Simulation summary

According to HSE06, the (001) surface of YCa$_{4}$Se$_{5}$ (I4/mmm) (14.6-Å-thick slab) has a calculated energy gap of 0.00 eV.